Pb3S2Te (C2/m), C2/m-type ordering by DFT (PBEsol) (remark: doubtful: the gap is so narrow that the bands may be inverted) -> direction-averaged hole mass mh (harmonic mean) 0.110 m0